Computed values

compound & space group & case & functional & result \\
\hline
germanium diselenide (GeSe$_2$) & Fdd2 & CB electrons & HSE06 + SOC & absolute Seebeck coefficient S(T = 300 K) at doping level N = 1e+18 cm⁻³ -598 μV K⁻¹; absolute Seebeck coefficient S(T = 300 K) at doping level N = 1e+19 cm⁻³ -400 μV K⁻¹; absolute Seebeck coefficient S(T = 300 K) at doping level N = 1e+20 cm⁻³ -205 μV K⁻¹; absolute Seebeck coefficient S(T = 300 K) at doping level N = 1e+21 cm⁻³ -35 μV K⁻¹ \\
InF2 & C2/c & electrons & r²SCAN + SOC & absolute Seebeck coefficient S(T = 300 K) at doping level N = 1e+18 cm⁻³ -413 μV K⁻¹; absolute Seebeck coefficient S(T = 300 K) at doping level N = 1e+19 cm⁻³ -222 μV K⁻¹; absolute Seebeck coefficient S(T = 300 K) at doping level N = 1e+20 cm⁻³ -73 μV K⁻¹ \\